Calculated properties

[r2SCAN+rVV10] hydrogen-passivated Si(100)-2×1 surface with a single H on every dimer atom, Ta atom (in a molecule with no bond to the surface; bonded to 5 N) of intact adsorbed Ta(NMe2)5, surface coverage 0.85 nm⁻²: minimum Ta–N bond length = 1.98 Å, Ta-N bond length (max) = 2.04 Å, height relative to the topmost heavy atom of the surface before adsorption = 4.6 Å
[r2SCAN+rVV10] bare cubic TaN(100), distorted, surface Ta atom (bonded to 5 N, and to N of the adsorbate; 0.5 Å below the adsorbate-free surface's top heavy atom; one of 3 alike) beside intact adsorbed Hf(NEtMe)4, coverage 0.65 per nm² (remark: the thin slab distorts; the surface is metastable, as it has a lower form): minimum Ta–N bond length = 2.18 Å, Ta-N bond length (max) = 2.30 Å, interatomic distance of the Ta-N bond (substrate to adsorbate) = 2.37 Å